DFT results

O₂ on a free-standing WSe₂ monolayer, coverage 0.66 per nm², intact | RPBE-D3//r2SCAN+rVV10 (remark: not checked against measurements) | ΔE_ads (negative means binding) -0.10 eV
gas-phase reaction Ga(NMe2)(OiPr)2 → Ga(OiPr)2 + NMe2 | a collision-limit estimate on ωB97M(2)//PBE0-D3(BJ) (remark: not checked against measurements) | upper bound on log10(k∞/s⁻¹) at 200 °C -15.1 | upper bound on log10(k∞/s⁻¹) at 300 °C -9.1 | upper bound on log10(k∞/s⁻¹) at 400 °C -4.9
Ir(111) clean surface, reaction MoO2Cl2 → MoO2Cl* + Cl* (dissociative adsorption), 1.02 nm² cell | r2SCAN+rVV10 (remark: the saddle covers only a later part of the step) | TS bond length of the Mo–Cl bond that is cleaved 3.59 angstrom | minimum possible magnitude of the imaginary frequency at the saddle point 62 cm⁻¹
isolated neutral Na–Ar atom pair, lowest electronic state found, classical scattering by the repulsive part of the potential, by centre-of-mass energy | scalar-relativistic ωB97M-V (remark: not checked against measurements) | transport cross section at 100 eV 2.85 Å² | transport cross section at 300 eV 1.45 Å² | transport cross section at 1000 eV 0.670 Å² | transport cross section at 3000 eV 0.268 Å²